gaseous CH3CCH
functional: PBE0-D3(BJ)
nearest-neighbor C-H distance: 1.060 angstrom
maximum carbon–hydrogen bond distance: 1.09 angstrom
shortest C-C bond length: 1.200 angstrom
longest C-C bond length: 1.45 angstrom

gaseous Si(CH3)3(N(CH3)2)
functional: PBE0-D3(BJ)
nearest-neighbor C-H distance: 1.090 angstrom
maximum carbon–hydrogen bond distance: 1.10 angstrom
C-N bond distance: 1.44 angstrom
Si-N bond distance: 1.74 angstrom
nearest-neighbor Si-C distance: 1.870 angstrom
maximum silicon–carbon bond distance: 1.88 angstrom

gaseous CH4⁺, doublet, cation of: methane
functional: ωB97X-D3(BJ)
distance from the C centre to the nearest ligand H atom: 1.085 angstrom
maximum centre-to-ligand C–H distance: 1.188 angstrom
smallest ∠(H–C–H): 57 degrees
maximum H-C-H angle: 125 degrees

gaseous c-C2H4O⁻, doublet, rearranged, anion of: ethylene oxide
functional: ωB97X-D3(BJ)
remark: the ion is at best metastable
closest C-H distance: 1.091 angstrom
C–C interatomic distance: 1.511 angstrom
closest C-O distance: 1.361 angstrom

gaseous SiI3CH2CHCH2
functional: PBE0-D3(BJ)
nearest-neighbor C-H distance: 1.080 angstrom
maximum carbon–hydrogen bond distance: 1.09 angstrom
shortest C-C bond length: 1.330 angstrom
longest C-C bond length: 1.49 angstrom
Si-C bond distance: 1.88 angstrom
nearest-neighbor Si-I distance: 2.430 angstrom

gaseous i-C3F7OCH3⁻, doublet, in loosely held pieces, anion of: heptafluoroisopropyl methyl ether
functional: ωB97X-D3(BJ)
closest C-H distance: 1.094 angstrom
closest C-O distance: 1.258 angstrom
closest C-F distance: 1.345 angstrom
shortest C-C distance: 1.574 Å

gaseous AcOtBu⁻, doublet, in loosely held pieces, anion of: tert-butyl acetate
functional: ωB97X-D3(BJ)
remark: the ion is at best metastable
closest C-H distance: 1.101 angstrom
shortest C-C distance: 1.499 Å
closest C-O distance: 1.257 angstrom

gaseous CH2OMe⁻, singlet, rearranged, anion of: methoxymethyl radical
functional: ωB97X-D3(BJ)
closest C-H distance: 1.097 angstrom
closest C-O distance: 1.337 angstrom

gaseous CH3NC(CH3)NCH2
functional: PBE0-D3(BJ)
nearest-neighbor C-H distance: 1.090 angstrom
maximum carbon–hydrogen bond distance: 1.10 angstrom
nearest-neighbor C-N distance: 1.260 angstrom
maximum carbon–nitrogen bond distance: 1.45 angstrom
C-C distance: 1.49 Å

gaseous OCH3⁺, singlet, rearranged, cation of: methoxy radical
functional: ωB97X-D3(BJ)
closest C-H distance: 1.091 angstrom
r(C-O): 1.245 angstrom